| compound | symmetry | system | theory | remark | result | expt. |
|---|---|---|---|---|---|---|
| lithium vanadium oxide Li₂V₄O₁₁ | C2/m | - | SevenNet-0+D3(BJ) (machine-learned potential) | - | lowest zone-center optical phonon frequency (negative if imaginary) 32.66 1/cm | - |
| aluminium antimonide | Pmmn | -1.6% (100) biaxial strain | DFT (PBE) | - | lowest zone-center optical phonon frequency (negative if imaginary) -33.22 1/cm | - |
| CdHgZn2S4 | P3m1 | - | PET-MAD-S 1.6 (machine-learned potential) | - | lowest zone-center optical phonon frequency (negative if imaginary) 23.90 1/cm | - |
| NaBiHfTiO6 | F-43m | - | MACE-MPA-0+D3(BJ) (machine-learned potential) | - | lowest zone-center optical phonon frequency (negative if imaginary) -247.0 1/cm | - |
| Li2SnWO6 | R3 | - | PET-OMat-S (machine-learned potential) | - | lowest zone-center optical phonon frequency (negative if imaginary) 140.0 1/cm | - |
| Ti3VSi2Ge2 | Pmmm | at 8 GPa | DFT (PBE) | - | lowest zone-center optical phonon frequency (negative if imaginary) 71.04 1/cm | - |
| Fe-Ir compound FeIr₃ | Pm-3m | - | DFT (PBE) | not the ground state | lowest zone-center optical phonon frequency (negative if imaginary) 92.66 1/cm | - |
| magnesium tin sulfide MgSnS₃ | P1 | - | MACE-MPA-0 (machine-learned potential) | - | lowest zone-center optical phonon frequency (negative if imaginary) 53.12 1/cm | - |
| Co-Pd compound Co₂Pd | P-3m1 | -2% (0001) biaxial strain | MACE-MPA-0 (machine-learned potential) | - | lowest zone-center optical phonon frequency (negative if imaginary) 101.5 1/cm | - |
| tungsten silicide | Immm | using the TiSi₂ cell parameters | DFT (PBEsol) | - | lowest zone-center optical phonon frequency (negative if imaginary) 232.7 1/cm | - |
| indium aluminum phosphide In₆AlP₇ | I-4m2 | - | MACE-MPA-0 (machine-learned potential) | - | lowest zone-center optical phonon frequency (negative if imaginary) 44.60 1/cm | - |
| InBP₂ | P-4m2 | biaxially strained by +3% in the (001) plane, cell otherwise fixed | DFT (PBE) | - | lowest zone-center optical phonon frequency (negative if imaginary) 123.1 1/cm | - |
| bismuth vanadium nitride Bi₃V₃N₈ | Pm | - | DFT (PBE) | - | lowest zone-center optical phonon frequency (negative if imaginary) 45.00 1/cm | - |
| Au-Ag-Sn compound AuAg₃Sn₄ | C2/m | - | MACE-MPA-0 (machine-learned potential) | - | lowest zone-center optical phonon frequency (negative if imaginary) 37.68 1/cm | - |
| Ge₅Si₃ | P3m1 | +0.5% (0001) biaxial strain | PET-MAD-S 1.6 (machine-learned potential) | - | lowest zone-center optical phonon frequency (negative if imaginary) 58.35 1/cm | - |
| Hf-Zn compound Hf₂Zn | I4/mmm | - | MACE-MPA-0 (machine-learned potential) | - | lowest zone-center optical phonon frequency (negative if imaginary) 104.3 1/cm | - |
| InAl2P3 | Imm2 | - | DFT (PBEsol) | - | lowest zone-center optical phonon frequency (negative if imaginary) 86.66 1/cm; one-third of the trace of the high-frequency dielectric tensor 9.092; static refractive index n(0) averaged over directions 3.015 | - |
| scandium tantalum carbide ScTaC₂ | R-3m | - | DFT (PBE) | - | lowest zone-center optical phonon frequency (negative if imaginary) 179.6 1/cm | - |
| indium scandium oxide InScO₃ | P6₃/mmc | using the InGaO₃ cell parameters | DFT (PBEsol) | - | lowest zone-center optical phonon frequency (negative if imaginary) 68.05 1/cm; one-third of the trace of the high-frequency dielectric tensor 4.524; static refractive index n(0) averaged over directions 2.127; optical anisotropy Δn (ne − no) -0.012 | - |
| beta-tin elemental silicon | I4₁/amd | - | LAK | - | lowest zone-center optical phonon frequency (negative if imaginary) 123.8 1/cm | - |
| lead tin titanium oxide Pb₂SnTiO₆ | Pmm2 | - | SevenNet-l3i5 (machine-learned potential) | - | lowest zone-center optical phonon frequency (negative if imaginary) 43.37 1/cm | - |
| SnSi₄C₅ | P3m1 | -3.6% (0001) biaxial strain | r2SCAN meta-GGA | - | lowest zone-center optical phonon frequency (negative if imaginary) 105.9 1/cm | - |
| indium gallium antimonide In₃GaSb₄ | Pm | - | MACE-MPA-0+D3(BJ) (machine-learned potential) | - | lowest zone-center optical phonon frequency (negative if imaginary) 32.16 1/cm | - |
| Hg₂ZnS₂Se | P3m1 | ε = -3% along [1-100], all other strain components zero | DFT (PBE) | - | lowest zone-center optical phonon frequency (negative if imaginary) 20.85 1/cm | - |
| Al₂NP | P3m1 | - | r2SCAN meta-GGA | - | lowest zone-center optical phonon frequency (negative if imaginary) 160.5 1/cm | - |
| ferroelectric lithium metaniobate | R3c | - | DFT (PBEsol) | - | lowest zone-center optical phonon frequency (negative if imaginary) 148.3 1/cm; one-third of the trace of the high-frequency dielectric tensor 5.483; static refractive index n(0) averaged over directions 2.341; optical anisotropy Δn (ne − no) -0.036 | electronic permittivity 4.5 (single crystal, at 1060 nm, square of refractive index at 1.06 um), refractive index 2.2 (at 1060 nm, 298 K), size of the birefringence 0.09 (single crystal, at 589 nm) |
| Sr2HfTiO6 | Fm-3m | - | DFT (PBEsol) | - | lowest zone-center optical phonon frequency (negative if imaginary) -136.1 1/cm; one-third of the trace of the high-frequency dielectric tensor 5.226; static refractive index n(0) averaged over directions 2.286; optical anisotropy Δn (ne − no) 0.000 | - |
| In₂PAs | P-4m2 | - | DFT (PBEsol) | - | lowest zone-center optical phonon frequency (negative if imaginary) 46.16 1/cm | - |
| Cd₃S₂Te | P3m1 | -3% (0001) biaxial strain | DFT (PBE) | - | lowest zone-center optical phonon frequency (negative if imaginary) 22.87 1/cm | - |
| Au2Br3 | R-3c | - | PET-OMat-S (machine-learned potential) | - | lowest zone-center optical phonon frequency (negative if imaginary) -64.83 1/cm | - |
| mercury zinc sulfide HgZnS₂ | P3m1 | - | r2SCAN meta-GGA | - | lowest zone-center optical phonon frequency (negative if imaginary) 39.97 1/cm | - |
| Al₄As₃Sb | Pmm2 | - | GFN1-xTB (tight binding) | - | lowest zone-center optical phonon frequency (negative if imaginary) -32.68 1/cm | - |